Computed values

Task: estimate the GGA-PBEsol result for V_Cu× in orthorhombic MnAu₅Cu₂ in #55 (32-atom simulation cell, with respect to the elemental phases).
Answer: formation energy 0.61 eV

Task: estimate the r²SCAN result for a neutral Li interstitial in In2Al3As4Sb in I-4m2 (30-atom cell, from the pure elements).
Answer: formation energy 0.46 eV

Q: What does LDA give for Ge_Ir (site 1 of 2) in orthorhombic TaIr in #51 (substituted fraction x = 1/12) (remark: doubtful: it includes the strain energy of another functional's geometry)?
A: The substitution energy is 1.05 eV.

Task: estimate the LDA result for monoclinic Zr₂VTe₆ in #12.
Answer: density of states within about 0.4 eV of the Fermi level 0.570 states/eV per atom, spin polarisation near the Fermi level 51.17 % and largest spin moment on one atom 1.737 μB

Q: What does WC give for a slab cut parallel to the (101) plane of cadmium monoxide (slab thickness of about 10 Å)?
A: The ionization potential is 5.76 eV.

Task: estimate the OFR2 result for rhombohedral ordered Hf₀.₁₂₅Zr₀.₂₅Ti₀.₆₂₅N in #160 (remark: doubtful: it includes the strain energy of another functional's geometry).
Answer: formation energy -1.95 eV/atom

Task: estimate the GGA-PBEsol result for a neutral vanadium-on-Fe antisite (site 2 of 6) in orthorhombic VFe₁₄Ir in #65 (supercell size: 32 atoms) (remark: doubtful).
Answer: density of states within about 0.4 eV of the Fermi level 0.808 states/eV per atom, spin polarisation near the Fermi level 10.11 %, net spin moment of the cell 57.38 μB and largest spin moment on one atom 2.445 μB

Q: What does r²SCAN give for a (100)-oriented monoclinic Cd₅HgTe₆ surface in #5 (slab thickness = 13.8 Å)?
A: The surface energy is 0.28 J/m2.